* Zn3BeTe4 in P-43m: r2SCAN with spin-orbit coupling split-off energy Δ_0 at the VBM in r²SCAN 0.875 eV, valence-band-edge spin splitting calculated with r²SCAN 0.000 meV, spin splitting at the bottom of the conduction band with the r2SCAN meta-GGA 1 meV, Rashba parameter at the conduction band minimum (r2SCAN) 0.01 eV Å, valley splitting at the valence band maximum (r2SCAN) 0.000 meV